Simulation summary

* LiMgGa₁₀O₁₆ (space group No. 20), wavelength: 633, thickness: 10: GGA-PBEsol minimum plasma energy over polarizations 2.49 eV, principal plasma energy ratio ħω_p,mid/ħω_p,max 0.94, width of the transparency window above the lowest plasmon 3.53 eV, R(633 nm) 4 %, negative of the ratio of the real to the imaginary part of the permittivity at 633 nm 0.00, perceptual lightness L* 30
* Sc₃In₅O₁₂ (space group No. 148), temperature: 300: r2SCAN meta-GGA κL along c at 300 K (r2SCAN-BTE) 8.78 W/mK
* Nb2B2C (space group R-3m): r2SCAN meta-GGA mean atomic volume 10.0 Å³ per atom
* BeGeN2 (space group Pmc21), (010) surface: r2SCAN meta-GGA E_vac − E_VBM 6.44 eV
* Y₆Al₂CH (space group No. 225): r2SCAN meta-GGA net magnetization 0.00 μ_B/atom
* KCa₃Nb₄O₁₂ (space group No. 204): r2SCAN meta-GGA width of the transparency window above the lowest plasmon 2.62 eV, spectral bandwidth of optical hyperbolicity 0.00 eV, chroma √(a*² + b*²) 56, perceptual lightness L* 25, CIELAB a* 56, CIELAB b* -4
* InGe₃Te (space group No. 166): r²SCAN with spin-orbit coupling E_inv (r2SCAN, negative for inverted bands) 0.04 eV
* BaPd₂Ge₂ (space group No. 139): r2SCAN meta-GGA calculated band gap 0.00 eV
* PbCu2O2 (space group C2/c), temperature: 900, bands: hse06, carriers: electrons, doping: 19: perturbation theory (r²SCAN+U) ε∞ (AMSET input) 7.0
* TiOs₃B₈ (space group No. 194): r2SCAN meta-GGA intrinsic resistivity at 300 K 10.9 uOhm cm
* Tl₂HgS₂ (space group No. 139): a learned potential, harmonic, on a structure that the potential relaxed and DFT didn't minimum optical mode frequency at Γ from a machine-learning force field (MLFF, imaginary modes negative) -51 cm⁻¹, MLIP highest zone-center phonon frequency without the non-analytical correction 361 cm⁻¹, phonon ω_min over cell-doubling q (ML potential, < 0 if imaginary) -84 cm⁻¹, largest imaginary phonon frequency from a machine-learning potential (given as negative, 0 if none) -84 cm⁻¹, phonon ω_max (MLIP) 388 cm⁻¹
* (110) RuTeSe surface (space group No. 198): r²SCAN+rVV10 surface formation energy 1.46 J m⁻²
* Fe2GeN3 (space group Cmc21): r2SCAN meta-GGA net magnetization 0.00 μ_B/atom
* PaOsSb (space group No. 216): r2SCAN meta-GGA compression modulus 154 GPa
* Al₂CrMoO₆ (space group No. 164): r²SCAN+U E_f -2.75 eV per atom
* (100) MgNiMnF₆ surface (space group No. 113): r²SCAN+U surface formation energy 0.77 J m⁻²
* TlCu₃S₂ (space group No. 164): HSE06 hybrid DFT calculated minimum direct band gap 1.79 eV
* Ru2Ir (space group P63/mmc), wavelength: 633, thickness: 10: GGA-PBEsol CIELAB b* 1, chroma √(a*² + b*²) 1, solar-weighted absorptance of a planar surface 22 %, visible light transmittance of a film 10 nm thick 8 %, spectral bandwidth of optical hyperbolicity 0.00 eV, reflectance difference between polarizations at 633 nm 6 points
* ZnSi2S (space group R3m): r²SCAN+rVV10 net magnetization 0.00 μ_B/atom
* Ba₂SrAu₂Al₂O₅ (space group No. 1): r2SCAN meta-GGA modulus of rigidity 23 GPa, modulus of elasticity 61 GPa
* (201) La₃Ge₆N₁₁ surface (space group No. 100): r2SCAN meta-GGA (remark: may be polar) surface formation energy 1.69 J m⁻²
* perovskite barium zirconium trisulfide: r²SCAN+rVV10 compression modulus 79 GPa
* SrZnGaSi₅As₂ (space group No. 164), temperature: 300: Boltzmann equation in r²SCAN r2SCAN BTE lattice thermal conductivity at 300 K, averaged over x, y and z 12.02 W/mK, smallest principal value of the lattice thermal conductivity tensor at 300 K calculated with the r²SCAN functional 2.63 W/mK, κph anisotropy (most conductive over least conductive direction) at T = 300 K in r2SCAN 6.3, mean phonon Γ/ω (r2SCAN, 300 K) 0.8 %, Wigner coherence term as a fraction of the total lattice thermal conductivity at 300 K (r2SCAN, Boltzmann transport) 2.70 %
* MgTi₂O₄ (space group No. 160), wavelength: 555, thickness: 200: r²SCAN, from the optical spectrum free-carrier plasma energy 0.93 eV
* (116) PdCu₃ surface (space group No. 139): r2SCAN meta-GGA WF 4.70 eV
* Y₄Sb₃O₁₂(AsO₄) (space group No. 5): r2SCAN meta-GGA calculated band gap 3.48 eV
* BaZn₂As₂ (space group No. 164): r2SCAN meta-GGA compression modulus 58 GPa
* Sr₂SnAsF₃ (space group No. 156): HSE06 with spin-orbit coupling uniaxial spin fraction at the CB edge (HSE06) 50 %, spin splitting at the bottom of the conduction band with the HSE06 hybrid functional 0.000 meV, HSE06+SOC band gap 2.26 eV, HSE06 spin splitting at the valence band maximum 0.000 meV, spin-orbit split-off energy ΔSO (HSE06) 0.359 eV, HSE06 k-linear spin-splitting coefficient at the VBM 0.00 eV Å
* BN (space group F-43m): r2SCAN meta-GGA static dielectric constant ε0 6.9 [expt.: static permittivity = 7.1 (zincblende)]
* TiP-type hafnium monophosphide: r2SCAN meta-GGA mass density 9.69 g/cm^3, energy relative to competing phases -151 meV per atom, cohesive energy 6.31 eV per atom, total DOS at the Fermi energy 0.27 per eV per atom [expt.: density = 9.742 g/cm³ (X-ray)]
* Hf2Ni2GaSb (space group I-42d): r2SCAN meta-GGA E_f -0.72 eV per atom
* TmRe₂ (space group No. 194): r2SCAN meta-GGA E_f -0.33 eV per atom